Computed values

At the DD-PBE0 on HSE06 geometries level, the aluminum–aluminum complex (Al_Ge–Al_Ge) in hexagonal germanium(IV) oxide (charge -1, spin 1/2, about C1 symmetry, nucleus: Ge with 4 O at 1.71 to 1.76 Å, 3.97 Å from the atom with the most spin) shows a germanium-73 quadrupole coupling constant (QCC) of 26.5 MHz and an atomic spin population (Voronoi partitioning) of 0.000 electrons.